Compound & Case & Method & Remark & Nuclear quadrupole coupling constant C_Q of ⁷¹Ga [MHz] & EFG asymmetry parameter η \\
\hline
amorphous Ga-Zn oxide (Ga:Zn = 5:1) & Ga atom (bonded to 5 O; to 4 O without the defect; 3.97 Å from the defect) at an O vacancy (charge 0; the missing O was bonded to 3 Ga; nearest metals Ga at 1.6 Å, Ga at 1.7 Å, Ga at 2.3 Å, Ga at 3.2 Å and Ga at 3.3 Å) & r²SCAN & such values missed their lab check; a learned potential made the glass; includes a lasting rearrangement of the glass & -14.5 & 0.37 \\
a-GaZnO (Ga:Zn = 2:1) & Ga atom (bonded to 4 O; 3.81 Å from the defect) at an O vacancy (charge 0; the missing O was bonded to 2 Ga and 1 Zn; nearest metals Zn at 1.3 Å, Ga at 1.6 Å, Ga at 2.8 Å, Ga at 3.2 Å and Ga at 3.5 Å) & r²SCAN & such values missed their lab check; a learned potential made the glass; includes a lasting rearrangement of the glass & -20.1 & 0.46 \\
a-In–Ga–Zn–O with cation ratio In:Ga:Zn = 1:4:1 & Ga atom (with a share of the trapped electrons; neighbours O at 1.96, 2.04, 2.07 and 2.17 Å; nearest metal Ga at 2.87 Å; 1.81 Å from the defect) at an O vacancy holding one H (charge -1; as H on metal; the missing O was bonded to 1 In and 2 Ga; nearest metals In at 1.8 Å, Ga at 1.8 Å, Ga at 2.4 Å, Ga at 3.2 Å and Ga at 3.3 Å) & LAK on r2SCAN geometries & such values missed their lab check; a learned potential made the glass; metals trap two of the electrons, and in HSE06 such forms are almost never as stable as charge +1 & -9.1 & 0.47 \\
amorphous In-Ga oxide (In:Ga = 1:1) & Ga atom (bonded to 4 O; 3.96 Å from the defect) at interstitial H (charge +1; as a hydroxyl; nearest metals Ga at 2.4 Å, Ga at 2.7 Å, In at 2.8 Å, In at 2.8 Å and In at 2.8 Å) & r²SCAN & such values missed their lab check; a learned potential made the glass & -25.7 & 0.85 \\